Calculated properties

At the r2SCAN level, Si on Hf's site next to Ta on Hf's site in HfZrO4 in Pc (an ordered alloy, in its lowest form at each charge) (remark: not checked against measurements) shows a lowest diagonal component of the elastic dipole tensor in its principal axes, for charge state +1 and a Fermi level at the valence band edge (positive if it swells the crystal) of -14.1 eV, an intermediate principal double-force moment of the defect (elastic dipole, positive = expansive), charge +1, Fermi level at the top of the valence band of -2.4 eV and a P1 in the +1 charge state for EF = Ev (elastic dipole principal values ordered P1 ≥ P2 ≥ P3, positive for dilatation of the crystal) of 8.0 eV.

According to r2SCAN+rVV10 on rev-vdW-DF2 geometries, an ordered monolayer of the carboxylic acid C13H26O2 (R-COOH → RCOO* + H*, R = dodecyl, H* on a surface anion) on bare α-Al2O3(0001) (2.56 molecules per nm², 1 per cell) (remark: this kind of calculation missed its lab check; such changes were mostly too negative) has a work function change upon coating (vacuum level shift, no band bending) of -0.94 eV.

At the r2SCAN+rVV10//rev-vdW-DF2 level, Ru(dmpd)2 adsorbed on Ru(0001) (dmpd: 2,4-dimethylpentadienyl) (remark: the same calculation in rev-vdW-DF2 missed its lab check on binding energies) shows a harmonic ΔG_ads at 200 °C, 10 Pa of -0.71 eV, a harmonic ΔG_ads at 300 °C, 10 Pa of -0.43 eV and a harmonic ΔG_ads at 400 °C, 10 Pa of -0.16 eV.

According to LAK ΔSCF on r2SCAN geometries, an O atom (neighbours Ga at 1.86 Å (which has 4 O), Ga at 1.91 Å (3 O), Zn at 1.99 Å (4 O); 2.02 Å from the defect) at an O vacancy (charge 0; the missing O was bonded to 1 Ga and 3 Zn; nearest metals Ga at 1.4 Å, Zn at 2.0 Å, Zn at 2.4 Å, Zn at 2.5 Å and Ga at 3.4 Å) in amorphous Ga-Zn oxide (Ga:Zn = 1:2) (remark: not checked against measurements; a learned potential made the glass; includes a lasting rearrangement of the glass) has an O 1s core-level binding energy shift relative to the O average in the defect-free film of -0.36 eV.

At the r2SCAN level, H_i–v_Si in 3C-SiC in F-43m (3C polytype, charge -1, C3v symmetry, atom: the defect's H, with 1 C as neighbours) shows an on-site force constant along the stiffest axis (all other atoms fixed) of 31.1 eV/Å², an on-site force constant along the intermediate principal axis (all other atoms fixed) of 3.44 eV/Å², an on-site force constant along the softest direction (all other atoms fixed) of 3.40 eV/Å² and a decrease in harmonic zero-point energy on replacing hydrogen with deuterium of 85 meV.

According to r2SCAN ΔSCF, a vacancy of Hf next to interstitial Li in monoclinic HfO2 in P21/c (charge -1, atom: Hf with 6 O at 2.04 to 2.21 Å, 3.7 Å from the defect) (remark: such values missed their lab check, which had only other elements; the frozen core may make Hf's shifts 10 to 20% too large) has a Hf 4f binding energy shift with respect to the pristine bulk of -0.08 eV, an initial-state Hf 4f binding-energy shift with respect to the pristine crystal of -0.09 eV and a core-hole screening component of the hafnium 4f XPS chemical shift vs. the defect-free crystal of 0.01 eV.

At the r2SCAN level, an O atom (bonded to 1 In, 2 Ga and 1 Zn; 2.82 Å from the defect) at an O vacancy (charge +2; the missing O was bonded to 2 In and 1 Zn; nearest metals In at 2.3 Å, Zn at 2.6 Å, Zn at 2.8 Å, In at 2.9 Å and Zn at 3.2 Å) in In-Ga-Zn oxide (amorphous, 2:1:2 metal atomic ratio) (remark: such values missed their lab check; a learned potential made the glass) shows a ¹⁷O NMR quadrupolar coupling parameter C_Q of 2.02 MHz and a quadrupole asymmetry parameter η of 0.79.

At the DD-RSH-CAM level, P on Al's site in Al2SbAs in P-4m2 (an ordered alloy) shows an emission linewidth at 300 K for hole capture by the 0 charge state of 0.24 eV.

At the r2SCAN+rVV10 on rescaled rev-vdW-DF2 geometries level, Rh_Mo in Mo(100) (site depth 4.6 Å) (remark: the same calculation in rev-vdW-DF2 missed its lab check on pure metals) shows a formation energy of substitutional Rh on the Mo site (referenced to the elemental solids) of 0.40 eV.

At the harmonic transition-state theory on RPBE//rev-vdW-DF2 level, cyclo[CH2CH2CHCHCH2CHCHCH]* + O* → cyclo[CCH2CH2CHCHCHCH2CH]* + OH* on Ir(100) shows a log10 of the forward rate coefficient in s⁻¹ per surface site at 200 °C, for unit coverages of the reactants of 5.9, a log10 of the forward rate coefficient in s⁻¹ per surface site at 300 °C, for unit coverages of the reactants of 7.1, a log10 of the forward rate coefficient in s⁻¹ per surface site at 400 °C, for unit coverages of the reactants of 7.9 and a log10 kb (s⁻¹ per site, unit coverages) at 300 °C of 5.6.

At the HSE06 ΔSCF on r2SCAN+rVV10 geometries level, a C atom (bonded to 3 H and C) of intact adsorbed MeCHO on hydroxylated monoclinic ZrO2(-111) surface (4.5 bridging OH/nm²) (surface coverage 0.75 nm⁻²) (remark: its lab check passed, but had no case like this; a bond of the surface opens) shows a C 1s BE (vs. E_vac of the adsorbate-free surface, one-point calibration to experiment) of 289.93 eV.

At the LAK on r2SCAN geometries level, an O atom (bonded to 1 In and 2 Zn; 3.08 Å from the defect) at an O vacancy holding two H (charge 0; as two H on metals; the missing O was bonded to 4 Zn; nearest metals Zn at 1.7 Å, Zn at 2.0 Å, Zn at 2.5 Å, Zn at 3.1 Å and Zn at 3.4 Å) in amorphous In-Zn-O with In:Zn = 1:3 (remark: such values missed their lab check; a learned potential made the glass; includes a lasting rearrangement of the glass) shows a ¹⁷O NMR quadrupolar coupling parameter C_Q of 5.10 MHz.